Q: What does PBEsol give for CdPbSSe (space group R3m, #160)?
A: The atomic volume is 23.9 Å³/atom.